Simulation summary

According to AM05, a (010)-oriented CoNiGeSi surface [Pmn21] (10.7 Å film) has a N(E) within ~0.2 eV of EF of 0.790 states/eV per atom. According to PBE+D3(BJ), a sheet of 2H-NbS2 [P63/mmc] (1 layer) has a N(E) within ~0.2 eV of EF of 0.860 states/eV per atom. According to PBEsol, Ni2ZnCu [Fm-3m] (remark: doubtful) has a N(E) within ~0.2 eV of EF of 0.277 states/eV per atom. According to optB86b-vdW, a (001)-oriented ullmannite-type PdSbTe surface (13.3 Å film) has a N(E) within ~0.2 eV of EF of 0.451 states/eV per atom. At the PBE level, a (100)-oriented ordered Zr0.5Ti0.5Si surface [Pmn21] (7.4 Å film) shows a N(E) within ~0.2 eV of EF of 0.594 states/eV per atom. According to PBEsol, the (11-20) surface of HfTiSi2 [R-3m] (7.6 Å film) has a N(E) within ~0.2 eV of EF of 0.828 states/eV per atom. At the PBE level, TiTa [Cmmm] shows a N(E) within ~0.2 eV of EF of 1.820 states/eV per atom and a mean carrier speed at the Fermi energy of 3.463 10⁵ m/s. According to r2SCAN, a (010)-oriented HfWO4 surface [Cmmm] (10.4 Å film) has a N(E) within ~0.2 eV of EF of 0.648 states/eV per atom.